Calculated properties

Formula & Space group & Case & Method & Remark & Volume [Å³ per atom] \\
\hline
Au₂InSn₃ & P-4m2, #115 & - & DFT-HSE06 & - & 24.9 \\
CdSiPBi & I2₁2₁2₁, #24 & - & PET-OMat-S (machine-learned potential) & - & 27.6 \\
Sr₂SbSnAs & P2₁/m, #11 & - & DFT-r2SCAN & - & 34.7 \\
B4PNSb2 & R3m & - & PET-OMAD-S (machine-learned potential) & - & 13.3 \\
PbBrCl & P21/m & - & r2SCAN+rVV10 & - & 30.7 \\
K3TeO3F3 & R3 & - & r2SCAN+D4 & - & 16.9 \\
Pb3Cd2S3Te2 & R3m & - & DFT-PBEsol & - & 26.0 \\
FePb₂ & Fmmm, #69 & - & DFT-HSE06 & - & 23.7 \\
AlGa3O4F4 & P3m1 & - & DFT (LDA) & - & 11.1 \\
BiGaO₃ & R-3, #148 & - & DFT (LDA) & doubtful: it relaxed to a cell whose proportions differ from the given one's by over 8% & 13.5 \\
Ag4Cu & I4/mmm & - & PET-OMat-S (machine-learned potential) & - & 16.6 \\
NaLi₂BrI₂ & I4/mmm, #139 & at 2 GPa & PET-OMat-S (machine-learned potential) & - & 25.2 \\